Simulation summary

We ran HSEsol on a (100) slab of CaCr2O8Sr (#119) (3.7 Å thick film) and found that its ionization potential is 8.18 eV.

When the (100) surface of Al3BP3As (Pmm2) (9.2 Å film) is calculated with MS2, the ionization potential is 5.39 eV.

We ran r²SCAN+rVV10 on a 2D sheet of MoS3SeW (#31) (1L) (remark: doubtful) and found that its ionization potential is 6.07 eV.

When a (110) slab of Cu2MgS2Se2Si (#42) (13.8 Å thick film) is calculated with DFT (PBEsol), the ionization potential is 5.44 eV.